Simulation summary

gas-phase insertion pathway from IrH(CO)4 + SiF2 to Ir(SiHF2)(CO)4 by ωB97X-D3(BJ) => d(Ir-H) for the reacting bond of reactant 1 1.62 Å, BO_Mayer(Ir–H) of the reacting bond in reactant 1 0.76, atomic charge of Ir in the first reactant from Hirshfeld population analysis -0.02 e